Simulation summary

* alpha-Al2O3 (R-3c), Ca on Al's site next to a vacancy of O, charge +2, spin 1/2, about C1 symmetry, nucleus: Al with 6 O at 1.85 to 1.95 Å, 1.94 Å from the atom with the most spin: r²SCAN on HSE06 geometries (remark: the isotropic part lacks core polarization) ²⁷Al Fermi contact coupling A$_{iso}$ -15.5 MHz, ²⁷Al anisotropic hyperfine constant b (A∥ = a + 2b) 0.79 MHz
* wurtzite AlN (P63mc), Hf on Al's site next to a vacancy of Al, charge +1, spin 3/2, about Cs symmetry, nucleus: Al with 4 N at 1.87 to 1.89 Å, 1.89 Å from the atom with the most spin, mean of 2 alike: DD-PBE0 on HSE06 geometries (remark: the ground state is unsure; the isotropic part lacks core polarization) ²⁷Al Fermi contact coupling A$_{iso}$ -8.40 MHz, ²⁷Al anisotropic hyperfine constant b (A∥ = a + 2b) 0.47 MHz